Calculated properties

Task: estimate the DFT-PBEsol result for Th₂Ga [I4/mcm].
Answer: density of states within about 0.2 eV of the Fermi energy 0.938 states/eV per atom

Task: estimate the rSCAN result for a substitutional silver impurity at the molybdenum site (14-fold site) in Ta₃WMo₂ [Amm2] (doped with 25% silver).
Answer: density of states within about 0.4 eV of the Fermi energy 0.769 states/eV per atom

Q: What does DFT-PBE give for Hf₂ZrSnO₈ [Pm] (remark: doubtful)?
A: The m_h* (harmonic average over directions) is 1.487 mₑ.

Q: What does DFT-PBEsol give for a neutral arsenic-on-phosphorus antisite defect in ordered GaAs₀.₇₅P₀.₂₅ [P4̄3m] (pure-element reservoirs, 32-atom supercell)?
A: The E_form is 0.1 eV.

Q: What does DFT-PBEsol give for a (111)-oriented surface of L12-ordered Au₃Ag (4.7-Å-thick slab) (remark: doubtful)?
A: The work function is 5.3 eV.

Task: estimate the DFT (LDA) result for MgZnGeSiN4 [P1] (remark: doubtful: the cell isn't fully relaxed).
Answer: electron effective mass 0.30 mₑ

Task: estimate the DFT-PBE result for Sb4Sn3Ge5 [P2].
Answer: ΔE_f 0.2 eV/atom

Q: What does DFT-PBE give for a (100)-oriented surface of CoPdAs [Pnma] (13.0-Å-thick slab)?
A: The average nearest-neighbour interatomic distance is 2.389 Å, the slab thickness between the outermost nuclei is 12.55 Å and the min. internuclear distance is 2.265 Å.

Task: estimate the WC result for a (010)-oriented surface of TiMo [Cmmm] (6.9-Å-thick slab) (remark: doubtful: it includes the strain energy of another functional's geometry).
Answer: surface energy γ 2.4 J/m²

Q: What does DFT-PBEsol give for a (111)-oriented surface of blue gold (AuIn₂) (11.3-Å-thick slab)?
A: The work function is 4.1 eV.

Task: estimate the SevenNet-l3i5 (machine-learned potential) result for a neutral indium vacancy defect (site 2 of 2) in In₂Ga₃AlSb₆ [P1] (pure-element reservoirs, 24-atom supercell).
Answer: E_form 1.1 eV

Task: estimate the r2SCAN+SOC result for a (111)-oriented surface of α′-Ag₃In [Pm3̄m] (14.7-Å-thick slab) (remark: doubtful: it includes the strain energy of another functional's geometry).
Answer: surface energy γ 0.7 J/m²